HSE06 hybrid DFT gives SrN3Cl in P21/m, monoclinic a computed band gap of 5.63 eV.